Relaxed structures from a DFT study of the aqueous cleavage of the Al-N bond of Al(OH)2(H2O)-NH2 (a cluster model of AlN) by HBr; 3 further explicit waters, its parts already together

They can include metastable forms and fragments. Learned potentials proposed many of the starting structures.

The reactants' complex (1 Al, 1 Br, 13 H, 1 N and 6 O atoms, singlet), relaxed in B3LYP-D4 in a continuum of water:
22
pbc="F F F"
O -1.354 0.132 -1.163
Al 0.197 -0.668 -0.841
O -0.745 -2.337 -0.221
O 1.16 -1.528 -2.034
N 1.173 1.048 -1.262
Br 0.24 -3.112 2.729
O 0.438 1.768 1.997
O 0.846 -0.531 0.91
O -1.653 2.314 0.385
H -2.143 -0.415 -1.051
H -0.508 -2.749 0.654
H 2.184 0.978 -1.112
H 1.051 -2.484 -2.11
H 1.044 1.305 -2.245
H 0.85 1.849 -0.711
H 0.125 1.722 2.913
H -0.349 2.057 1.458
H -0.853 -3.065 -0.856
H 0.72 -1.269 1.564
H 0.718 0.354 1.407
H -1.583 1.534 -0.235
H -1.556 3.098 -0.175

The products' complex (1 Al, 1 Br, 13 H, 1 N and 6 O atoms, singlet), relaxed in B3LYP-D4 in a continuum of water:
22
pbc="F F F"
O 0.837 2.037 0.245
Al 0.42 1.264 1.772
O -1.233 0.677 1.866
O 1.414 -0.173 1.968
N 0.76 0.188 -1.827
Br 0.82 2.806 3.535
O 1.017 -1.984 0.028
O -2.052 -0.171 -2.2
O -1.737 -1.427 0.195
H 0.428 2.888 0.034
H -1.947 1.328 1.819
H 1.382 0.373 -2.619
H 2.362 -0.047 2.118
H -0.227 0.101 -2.15
H 1.025 -0.698 -1.356
H 0.821 0.962 -1.116
H 1.232 -1.38 0.792
H 1.506 -2.806 0.181
H -2.356 -0.81 -2.862
H -2.03 -0.674 -1.342
H -1.611 -0.663 0.816
H -0.83 -1.791 0.103

An intermediate (1 Al, 1 Br, 13 H, 1 N and 6 O atoms, singlet), relaxed in B3LYP-D4 in a continuum of water:
22
pbc="F F F"
O 0.628 -0.486 1.204
Al -0.834 -0.821 -0.018
O -1.721 0.611 0.506
O 0.301 -0.928 -1.363
N -1.238 -2.485 0.948
Br -2.831 -1.489 -1.657
O -0.393 2.967 0.525
O 2.39 0.668 -1.903
O 1.991 1.624 0.631
H -0.723 -2.59 1.829
H -2.591 0.717 0.097
H 2.247 1.395 -0.297
H -0.117 -1.148 -2.207
H -1.01 -3.308 0.379
H -2.235 -2.569 1.175
H 1.207 0.337 1.002
H -0.584 3.42 -0.31
H -0.924 2.125 0.492
H 3.181 0.115 -1.99
H 1.641 0.032 -1.732
H 0.4 -0.421 2.146
H 1.215 2.233 0.543
